DFT results

At the PET-MAD (a learned potential, grain ang: 18, relaxed ang: 12) level, the Mo Σ3(112) CSL boundary with O solute in interstitial void no. 1 (2-fold simulation cell) shows a GB segregation energy E$_{seg}$ per defect of -1.87 eV, a grain boundary energy per unit area of -0.636 J m-2 and a GB expansion e$_{GB}$ of 0.267 Å.

At the PET-MAD (a learned potential) level, the C-doped Cu Σ3(112) grain boundary (interstitial site 1 plus the spacious substitutional site, 2-fold cell) shows a GB segregation energy E$_{seg}$ per defect of -0.544 eV, a grain boundary energy per unit area of 0.0982 J m-2 and a GB expansion e$_{GB}$ of 0.725 Å.